Calculated properties

Calculations on Ba₅As₃ (#193) (+3% (0001) biaxial strain) with DFT (r2SCAN) (remark: doubtful) yield a strain energy Es of 14.51 meV per atom. Calculations on PtMn (#123) (+1.5% strain applied along the [100] axis) with HISS yield a strain energy Es of 1.938 meV per atom and an axial stress under uniaxial loading (tensile positive) of 2.373 GPa. With r2SCAN+D3(BJ)-ATM, we obtain for ordered InAs₀.₈₇₅Sb₀.₁₂₅ (#115) (+1.2% (001) biaxial strain) a strain energy Es of 1.768 meV per atom and a mean in-plane stress (negative in compression) of 0.811 GPa. Calculations on kawazulite (Bi₂Te₂Se) (-1.5% strain applied along the [11̄00] axis) with rVV10 yield a strain energy Es of 1.210 meV per atom and an axial stress under uniaxial loading (tensile positive) of -0.752 GPa. With r2SCAN+D3(BJ), we obtain for C5H5NTe3 (P-1) (+2.4% biaxial strain in the (001) plane, other dimensions held) a strain energy Es of 1.267 meV per atom and a mean in-plane stress (negative in compression) of 0.457 GPa. Calculations on Sb2SSeTe (C2/m) (-3% biaxial strain in the (100) plane, other dimensions held) with vdW-DF2 yield a strain energy Es of 17.24 meV per atom and a mean in-plane stress (negative in compression) of -2.984 GPa. Calculations on ordered Ba₀.₇₅Sr₀.₂₅CuO₂ (#8) (+1% (010) biaxial strain) with optPBE-vdW (remark: doubtful) yield a strain energy Es of 1.459 meV per atom. Calculations on ordered Mg₀.₅Hg₀.₅S₀.₂₅Se₀.₇₅ (#160) (+1.5% strain applied along the [11̄00] axis) with PET-OMAD-S (machine-learned potential) yield a strain energy Es of 0.710 meV per atom and an axial stress under uniaxial loading (tensile positive) of 0.589 GPa. With hybrid DFT (HSE06), we obtain for tetragonal InTe (I4/mcm) (-2.4% biaxial strain in the (100) plane, other dimensions held) a strain energy Es of 7.411 meV per atom and a mean in-plane stress (negative in compression) of -1.591 GPa. With DFT (r2SCAN), we obtain for La₂Mo₄O₁₅ (#14) (-0.5% (001) biaxial strain) a strain energy Es of 0.226 meV per atom and a mean in-plane stress (negative in compression) of -0.465 GPa. With DFT (r2SCAN), we obtain for AuInGeSe2S2 (C2) (-0.8% uniaxial strain along [100]) a strain energy Es of 0.488 meV per atom and an axial stress under uniaxial loading (tensile positive) of -0.732 GPa. With r2SCAN+D3(BJ), we obtain for ZrTeS₂ (#6) (+3% (001) biaxial strain) a strain energy Es of 12.10 meV per atom and a mean in-plane stress (negative in compression) of 2.491 GPa. With vdW-DF3-opt1, we obtain for HfPtGe (#62) (+1.5% (010) biaxial strain) a strain energy Es of 6.529 meV per atom and a mean in-plane stress (negative in compression) of 4.092 GPa. Calculations on ordered Zn₀.₆Cd₀.₂Hg₀.₂Se₀.₂Te₀.₈ (#6) (-1.5% strain applied along the [010] axis) with SevenNet-l3i5 (machine-learned potential) yield a strain energy Es of 0.896 meV per atom and an axial stress under uniaxial loading (tensile positive) of -0.614 GPa. Calculations on indium(III) nitride (InN) (strained +3.38% in shear between [11̄00] and [112̄0]) with DFT (LDA) yield a strain energy Es of 2.718 meV per atom and a tangential stress of 1.709 GPa. With PET-OMAD-S (machine-learned potential), we obtain for Cs2SiH6 (Fm-3m) (-1% uniaxial strain along [001]) a strain energy Es of 0.106 meV per atom and an axial stress under uniaxial loading (tensile positive) of -0.193 GPa.